First-principles data

Q: What does r2SCAN+rVV10//rev-vdW-DF2 give for TiCpNCl adsorbed on N/Ti-terminated TiN(100) (remark: the same calculation in rev-vdW-DF2 missed its lab check)?
A: The formation energy (reference states: Ti(s), CH4(g), HCl(g), NH3(g), H2(g)) is 2.00 eV.

Task: estimate the CCSD(T)//ωB97X-D3(BJ) result for the process RuH4(g) + e⁻ → RuH3⁺(g, rearranged) + H(g) + 2e⁻ (remark: not checked against measurements).
Answer: thermodynamic threshold (T = 0 K) 10.78 eV

Task: estimate the PBEsol on rescaled r2SCAN geometries (VASP) result for Ge-site P at the (111) ISF in germanium [Fd-3m] (net charge +1, measured from its energy on the bulk site) (remark: not checked against measurements).
Answer: segregation energy in a hexagonally stacked layer 0.4 Å from the fault centre -0.029 eV and segregation energy in a hexagonally stacked layer 2.9 Å from the fault centre -0.006 eV

Task: estimate the rev-vdW-DF2 result for the reaction CH2CH* → C2H2* + H* on Ir(111) (remark: not checked against measurements).
Answer: reaction energy at infinite separation of the adsorbed species -0.35 eV

Task: estimate the a mean-field microkinetic model on rev-vdW-DF2 (worse than guessing on published processes) result for thermal ALD of Ru on Ru(0001) using Ru(MeCp)2 followed by O2 (doses: 10 Pa for 2 s then 100 Pa for 10 s, with 5 s purges) (remark: this model missed its lab check; the model has no sink for the precursor's carbon, so any that stays limits growth; no sign that the precursor is stable; rests on which adsorbates are assumed to crowd each other; the precursor may go on decomposing, so the real window may end far lower; the film may be impure).
Answer: maximum ALD window temperature in a 50–400 °C scan 400 °C

Q: What does r2SCAN+rVV10 give for aniline adsorbed on 4H-SiC(0001), with one H on each top Si atom (associative (non-dissociative) adsorption at 1.02 nm⁻²)?
A: The total Bader charge summed over the adsorbate atoms, net of nuclear charge is 0.01 e and the vacuum level shift upon adsorption is 0.22 eV.

Task: estimate the LAK on r2SCAN geometries result for an In atom (bonded to 6 O; 2.61 Å from the defect) at interstitial H (charge +1; as a hydroxyl; nearest metals Zn at 2.4 Å, In at 2.6 Å, Ga at 2.6 Å, In at 2.7 Å and In at 2.8 Å) in a-InGaZnO (In:Ga:Zn = 10:1:1) (remark: such values missed their lab check, which had only other elements; a learned potential made the glass; the sign means little, as η is near 1).
Answer: C_Q (e²qQ/h) of ¹¹⁵In -122 MHz

Q: What does ωB97M-V/C-PCM//B3LYP-D4 give for the wet-etch step in which HF and H3O⁺ in water jointly break the Ge-O bond of the GeO2 cluster model GeF3-OGe(OH)3 (reactants plus 3 explicit H2O, preformed etchant complex conc. 1 M, associative mechanism) (remark: this method missed its lab check)?
A: The ΔG‡(25 °C, largest rise from reactants or any earlier minimum) is 56.7 kJ mol⁻¹ and the per-bond log10 TST rate (rate in s⁻¹) for 1 M preassociated etchant at T = 25 °C is 2.9.

Q: What does DFT (r2SCAN) give for an In atom (bonded to 6 O; 3.02 Å from the defect) at interstitial H (charge -1; as H on metal; nearest metals In at 1.8 Å, In at 2.2 Å, In at 2.5 Å, In at 3.0 Å and In at 3.2 Å) in amorphous InGaO_x (In/Ga = 2/1) (remark: not checked against measurements; a learned potential made the glass; usually not the lowest form at this charge; includes a lasting rearrangement of the glass; without the cell's charged background, about 0.2 eV higher per unit of positive charge; with the core hole its sign may differ)?
A: The initial-state In 1s core-level binding energy shift relative to the In average in the defect-free film is -0.11 eV and the In 1s binding energy shift in the initial-state approximation, relative to the same atom without the defect is 0.10 eV.

Q: What does ωB97M-V/SMD//B3LYP-D4 give for the intermediate in the aqueous cleavage of the Si-H bond of SiH(SiH3)2-H (a cluster model of silicon) by F⁻ with NH4⁺ (3 further explicit waters, etchant at 1 mol/L, its parts already together, associative path; at this point: adduct)?
A: The Si-H WBO (bond to leaving group) is 0.78, the q_IAO(central Si) is 0.39 e, the IAO atomic charge on the departing H atom is -0.27 e and the new-bond Si–F Wiberg index is 0.24.

Q: What does transition-state theory on r2SCAN+rVV10 give for the reaction [C6H6N]* + Ru(tmm)(CO)3 → [C6H6N]Ru(tmm)(CO)2* + CO (Ru(tmm)(CO)3 = tricarbonyl(trimethylenemethane)ruthenium) at a full inhibitor layer of aniline (bound by aniline + OH* → C6H6N* + H2O; 3.9 per nm²) on amorphous Ta2O5 with 4.7×10¹⁴ OH/cm² (10 Pa gas pressure, 1.27 nm² cell) (remark: not checked against measurements; one patch of a glass that a learned potential made; the slab has a lower form; with estimated vibrations)?
A: The Arrhenius activation energy referenced to the adsorbed state at 250 °C is 2.45 eV, the base-10 logarithm of the Arrhenius A factor for reaction from the adsorbed precursor state in s⁻¹ at 250 °C is 12.8, the decadic logarithm of the rate coefficient in s⁻¹ for reaction out of the adsorbed state at 250 °C is -10.8, the decadic logarithm of the reverse reaction rate constant, k in s⁻¹, at 250 °C is 12.7 and the log10 of the reaction probability at 250 °C is -24.0.

Task: estimate the transition-state theory on ωB97M-V//r2SCAN+rVV10 result for the reaction [C4H10O2Si]H* + MoO2Cl2 → [C4H10O2Si]MoO2Cl* + HCl at a full inhibitor layer of butyltrihydroxysilane (bound by Si(nBu)(OH)3 + H* → SiC4H11O2* + H2O; 2.8 per nm²), less one molecule per cell, on amorphous SiO2 with 4.1×10¹⁴ OH/cm² (10 Pa gas pressure, 1.45 nm² cell) (remark: not checked against measurements; an unconfirmed saddle; one patch of a glass that a learned potential made; the separated products may be too high; the slab has a lower form; with estimated vibrations).
Answer: log₁₀ of the net reaction rate per surface site (s⁻¹) at 250 °C, side reactions ignored 1.4, log₁₀ of the net reaction rate per surface site (s⁻¹) at 400 °C, side reactions ignored 0.8 and log₁₀ of the net reaction rate per surface site (s⁻¹) at 550 °C, side reactions ignored 0.5

Task: estimate the binary-encounter-Bethe (BEB) theory on Hartree-Fock orbitals with an ωB97M-V threshold result for gaseous SnMeI (name: iodo(methyl)tin) (remark: not checked against measurements).
Answer: maximum total electron-impact ionization cross section 13.0 Å² and electron energy at which the ionization cross section peaks 54 eV

Q: What does hybrid DFT (HSE06) give for an N-vacancy defect near the interface of pseudomorphically strained Al0.25Ga0.75N on GaN(0001) (1.0 Å deep in Al0.25Ga0.75N, from interface 1 (Ga-polar (0001) GaN against Al0.25Ga0.75N), 4-fold Ga coordinated) (remark: one site in one model; this method missed its lab check)?
A: The A_iso(69Ga) of the atom with the highest spin population, q = 0 is 772.6 MHz.

Q: What does PBE0-D3(BJ)/SMD//B3LYP-D4 with no outer waters and a literature proton hydration energy give for the reaction [Ru(C6H4O2)(H2O)4]⁺(aq) ⇌ [Ru(C6H4O2)(OH)(H2O)3](aq) + H⁺(aq) (ligand, in any protonation state: catecholate) (remark: the same calculation in ωB97M-V/SMD missed its lab check; the method's mean absolute error on like measurements is 4.1 log units)?
A: The dissociation constant (pKa, 25 °C) is 3.9.

Task: estimate the DFT (PBEsol) result for GaN constrained to the flat-layered hexagonal structure and containing 18.8% Zn on a cation basis plus compensating V_N on 6.25% of the N sublattice (fully relaxed Ga39Zn9N45 supercell, one special quasi-random structure) (remark: not checked against measurements).
Answer: cell length a 3.354 Å and c lattice parameter 4.623 Å

Q: What does DFT (r2SCAN) give for GaN in the flat-layer P6_3/mmc-type hexagonal structure (planarity imposed), with Zn on 33.3% and Ta on 16.7% of cation sites (fully relaxed Ga24Zn16Ta8N48 supercell, one special quasi-random structure) (remark: not checked against measurements)?
A: The cell length a is 3.384 Å and the c lattice parameter is 4.707 Å.

Task: estimate the DD-r2SCAN result for an Al–F defect pair (Al_Ga–F_i) in IGZO [P2/m] (cation-ordered cell, minimum-energy defect configuration for every charge state) (remark: the supercell may bias an open shell's anisotropy; not checked against measurements).
Answer: lowest eigenvalue of the elastic dipole tensor in charge state 0 (positive for lattice expansion) 3.2 eV, intermediate principal elastic dipole component, charge 0 (sign convention: positive = expansive) 11.2 eV and maximum eigenvalue of the elastic dipole tensor P_ij for q = 0 (positive = expansive) 13.9 eV

Q: What does hybrid DFT (HSE06) give for the Ta interstitial (Ta_i) in CuAu-ordered GaAlAs2 (ordered phase of the alloy) (remark: a lower state may be missing; spin-orbit coupling matters here, and is left out; less sure for a partly filled d or f shell; this method missed its lab check)?
A: The trap level E_t − E_v (2+/+) is 0.91 eV, the trap depth E_c − E_t (2+/+) is 0.94 eV, the trap level E_t − E_v (+/0) is 1.32 eV and the trap depth E_c − E_t (+/0) is 0.52 eV.

Q: What does HSE06 + Boltzmann transport with a constant mean free path give for Rh8Zn5B4 [Cmmm] (r²SCAN geometry, c < a < b setting) (remark: the same calculation in r2SCAN missed its lab check; so anisotropic that a polycrystal's value can lie far from the mean)?
A: The ordinary Hall coefficient R_0 at 295 K in a weak field parallel to a (negative for electron-like carriers) is 3.11 ×10⁻¹⁰ m³/C, the normal Hall coefficient at 295 K (low field along b, negative for n-type conduction) is 2.72 ×10⁻¹⁰ m³/C, the low-field ordinary R_H (295 K, H ∥ c) is -1.22 ×10⁻¹⁰ m³/C and the low-field ordinary Hall constant at 295 K, averaged over field directions (positive if hole-like) is 1.54 ×10⁻¹⁰ m³/C.

Q: What does r2SCAN-D4//ωB97X-D3(BJ) give for gaseous HfI3⁻ (singlet, anion of: hafnium triiodide) (remark: a ground state's spin is unsure)?
A: The triplet energy relative to the singlet (without ZPE) is 0.02 eV.

Q: What does DFT (r2SCAN) give for an O atom (bonded to 2 Ga and 1 Zn at 1.82 to 2.09 Å) in amorphous Ga-Zn oxide (Ga:Zn = 5:1) (defect-free, quenched sample 2) (remark: such values missed their lab check; a learned potential made the glass)?
A: The ¹⁷O QCC (C_Q) is 5.84 MHz and the quadrupole asymmetry parameter η is 0.44.

Q: What does HSE06-D3(BJ)//r2SCAN+rVV10 give for a full inhibitor layer of trimethoxy(propyl)silane (bound by Si(nPr)(OMe)3 + H* → SiC5H13O2* + CH4O) on β-Si3N4(0001) with 6.0 OH and 6.0 NH per nm² (1.50 nm² cell, 2.0 molecules per nm²) (remark: r2SCAN+rVV10 missed its lab check on layers' densities and losses; the slab has a lower form; this layer may not form)?
A: The mean ΔE_rxn per molecule is -0.93 eV and the reaction energy of putting back the most weakly held molecule is -1.13 eV.

Task: estimate the hybrid DFT (HSE06) result for LuSi [Cmcm] (remark: not checked against measurements).
Answer: Fermi surface area (both spin channels included) 19.1 Å⁻², average Fermi velocity 6.74 ×10⁵ m/s and electronic density of states at the Fermi energy, N(E_F) 0.363 states/(eV atom)

Task: estimate the LC-ωPBE-D3(BJ)/SMD//B3LYP-D4 result for Si-H oxidation in Si(GeH3)2(OH)-H (SiGe model cluster) by CH3COOOH(aq) (3 additional explicit water molecules, 1 M etchant, stepwise oxidation) (remark: this method missed its lab check).
Answer: ΔG(separated reactants → reactant complex) at 25 °C 18.4 kJ mol⁻¹, free energy of TS1 with respect to the isolated reactants at 25 °C (Si–O formation with 2 H transfers) 66.7 kJ mol⁻¹, relative Gibbs energy of intermediate 1 (adduct, 25 °C, separated reactants = 0) 67.7 kJ mol⁻¹, Gibbs free energy of TS2 (2 H transfers) relative to the separated reactants at 25 °C 66.6 kJ mol⁻¹, relative free energy at 25 °C of the adduct formed as the second intermediate, with the sum of the isolated reactants set to zero 35.7 kJ mol⁻¹ and Gibbs energy of the third transition state relative to the separated reactants (H-O forms, Si-H breaks, O-O breaks and 3 H transfers, 25 °C) 117.1 kJ/mol

Q: What does transition-state theory with Eckart tunneling on ωB97M-V//ωB97X-D3(BJ) give for the gas-phase reaction Si(CH3)2(N(CH3)2)2 + Si(O)(OSiH3)3 → Si(CH2)(CH3)(N(CH3)2)2 + Si(OH)(OSiH3)3 (second reactant: a molecular model of a non-bridging oxygen, which is an Si-O radical; surface modeled: silica) (remark: not checked against measurements; overstated, as the saddle lies below the reactants)?
A: The log10 per-collision reaction probability (HPL, 100 °C) is -5.6, the log10 per-collision reaction probability (HPL, 200 °C) is -6.2, the log10 per-collision reaction probability (HPL, 300 °C) is -6.5 and the log10 per-collision reaction probability (HPL, 400 °C) is -6.8.

Task: estimate the transition-state theory on rev-vdW-DF2//r2SCAN+rVV10 result for the reaction C4H9S* + H* → BuSH at a full inhibitor layer of butanethiol (bound by BuSH + OH* → C4H9S* + H2O; 3.0 per nm²) on hydroxylated m-ZrO2(-111) surface (4.5 bridging OH/nm²) (1.33 nm² of surface per supercell) (remark: r2SCAN+rVV10 missed its lab check on layers' densities and losses).
Answer: activation energy of the forward reaction from the local Arrhenius slope at 250 °C 0.74 eV, lg(k_forward/s⁻¹) at 250 °C 6.0, decadic logarithm of the reverse reaction rate constant, k in s⁻¹, at 250 °C 12.6, E_a,des of the gaseous product at 250 °C (Arrhenius) 0.84 eV and log10[k_des(product) (s⁻¹)] at 250 °C 9.7

Q: What does transition-state theory on HSE06-D3(BJ)//r2SCAN+rVV10 give for the reaction PH3(g) → PH2* + H* (dissociative adsorption; PH2 goes to the Ga atom and H to the Ge atom) at the two atoms of one dimer (bare Ge and bare Ga) on clean Ge(001)-2×1 (2.56 nm² cell) (remark: r2SCAN+rVV10 missed its lab check on barriers; the adsorbed state is at another site)?
A: The log10(k/s⁻¹) from the adsorbed state at 300 °C is 1.6, the log10(k/s⁻¹) from the adsorbed state at 400 °C is 3.2 and the log10(k/s⁻¹) from the adsorbed state at 500 °C is 4.4.

Q: What does ωB97M-V/SMD//B3LYP-D4 with 12 explicit outer waters give for [Hf(O2)(OH)4(H2O)]2- in aqueous media (pentagonal bipyramidal, singlet, ligand bound by 2 O; ligand, in any protonation state: peroxide)?
A: The intrinsic atomic orbital charge summed over the explicit outer waters is -0.75 e.

Task: estimate the r2SCAN+rVV10 result for the 180-degree domain wall lying in (010) in ferroelectric Pca21 Zr0.821Ti0.179O2 (tetragonal order parameter reversed, polar layers in phase, local symmetry Pbca, one randomly generated arrangement with 168 sites) (remark: not checked against measurements).
Answer: E_DW 15 mJ/m² and mean barrier for the wall to move one step, held flat (with oxygen crossing the cation plane) 198 mJ/m²

Q: What does ωB97M-V/C-PCM//B3LYP-D4 give for the cleavage of the Sn–O bond by aqueous OH⁻ in the Sn(OH)3-OSn(OH)3 cluster model of SnO2 (microsolvated by 3 additional H2O, c(etchant) = 1 mol/L, bond hydrolysis) (remark: this method missed its lab check; the change with temperature is unreliable; the metal has fewer neighbors than in many solids, so may react far more easily than its film; the metal may hold too few waters; ωB97M-V's barriers on metals are below measured ones; forms with a further bridge, which can be much lower, were left out)?
A: The common logarithm of the transition-state theory (TST) rate per bond per second in 1 molar etchant at 80 °C is 6.1.

Task: estimate the PBE0-D3(BJ)//ωB97X-D3(BJ) result for CrO2(OH)2(g) dissociating to CrO2(OH)(g) and OH(g) (remark: not checked against measurements; the double hybrid and the other functionals disagree).
Answer: D_0 3.28 eV